When tetragonal Na5NdW4O16 (No. 88) is calculated with r2SCAN, the atomic volume is 15 Å³ per atom.